DFT results

[LDA] InNa5S4 (100) (space group P21/m, monoclinic), 13.4 Å thick: IP = 4.2 eV